[PBE] O5 Ta1 W1 [Amm2]: density of states within about 0.2 eV of the Fermi energy = 0.436 states/eV per atom